DFT results

Task: estimate the WC result for a (10-11) surface slab of Ni2AuIn4 (ca. 7 Å thick, in the ordered crystal's own setting, outermost In sites occupied by Bi).
Answer: DOS near EF (about ±0.2 eV) 0.585 states/eV per atom

Task: estimate the HSE result for a Ta2WCu(110) slab (P4/mmm, tetragonal) (4.6 Å thick film).
Answer: DOS near EF (about ±0.2 eV) 0.716 states/eV per atom

Task: estimate the HSE result for VAgAl2 (P4/mmm, tetragonal).
Answer: DOS near EF (about ±0.2 eV) 0.252 states/eV per atom and Fermi velocity averaged over the Fermi surface 4.470 10⁵ m/s

Q: What does r²SCAN+SOC give for a Zr2PbC MAX phase(11-20) slab (8.4 Å thick film)?
A: The DOS near EF (about ±0.2 eV) is 0.501 states/eV per atom.